When missing O atom with 2 F atoms added, near the boundary of amorphous Al2O3 on amorphous InGaZn4O7 (0.2 Å from interface 1 on the amorphous Al2O3 side) is calculated with TASK (remark: one site in one model; one charge is only metastable; the glass itself may hold the carrier; the same calculation in HSE06 missed its lab check), the transition level above valence band of amorphous InGaZn4O7 (+2/+1) is -0.50 eV and the transition level above valence band of amorphous InGaZn4O7 (+2/0) is -0.22 eV.
We ran r²SCAN on an O vacancy near the interface of amorphous HfO2 on amorphous InGaZn4O7 (1.8 Å into the amorphous InGaZn4O7 from interface 1, at a site bonded to 1 Ga + 1 In + 2 Zn) (remark: one site in one model; one charge is only metastable; the glass itself may hold the carrier; not converged with the cell's size; a lower structure may be missing; the same calculation in HSE06 missed its lab check) and found that its transition level above valence band of amorphous InGaZn4O7 (+2/0) is 2.11 eV.